Simulation summary

Crystal & Case & Method & Remark & ¹¹⁵In C_Q [MHz] \\
\hline
amorphous In-Zn oxide (In:Zn = 1:1) & In atom (bonded to 6 O at 2.09 to 2.52 Å), defect-free, quenched sample 2 & LAK on r²SCAN geometries & such values missed their lab check, which had only other elements; a learned potential made the glass & -223 \\